DFT results

Within DFT-LDA, InRuBa2O6 (Fm-3m) (biaxial ε∥ = +0.5%, (111) plane) (remark: not the ground state; doubtful: the gap is so narrow that the bands may be crossed or inverted) is found to have a theoretical band gap of 0.08 eV.

Within GGA-PBEsol, InAgNiAu (F222) is found to have a lattice constant a of 5.630 Å, a lattice constant b of 5.603 Å, a lattice constant c of 8.106 Å, a density of 12.43 g/cm³, a mean distance to the nearest neighbour of 2.802 Å and a mean distance from Ag to its 12 nearest neighbours of 2.827 Å.

Within HSE, TiRhSi (P63/mmc) is found to have an elastic constant C33 of 285.6 GPa, an elastic constant C44 of 43.17 GPa, a Poisson's ratio (Hill average) of 0.350, a longitudinal speed of sound in a polycrystal of 6.494 km/s, a transverse speed of sound in a polycrystal of 3.116 km/s and an elastic Debye temperature of 435.2 K.

Al2PtMo (P4/mmm) (biaxial ε∥ = -2%, (001) plane) was studied in r²SCAN, where its theoretical band gap equals 0.00 eV.

SnAg2GeBr6 (R3) (under uniaxial strain of -4.5% in the [0001] direction) was studied in TASK, where its theoretical smallest direct gap equals 3.852 eV.

ZnSnSeTe (Pmn21) was studied in HSE, where its theoretical smallest direct gap equals 1.361 eV.

ordered Ta2.5Nb0.5Rh (P-4m2) was studied in HSE12+SOC, where its density of states within about 0.2 eV of the Fermi level equals 0.291 states/eV per atom.

AgH2N (P-421m) was studied in rVV10, where its lowest optical phonon at the zone centre (negative if imaginary) equals -189.3 cm⁻¹.